When Fe3GaIn2 (space group P4/mmm, No. 123) is calculated with MACE-MPA-0 (machine-learned potential), the formation energy is 0.2 eV/atom.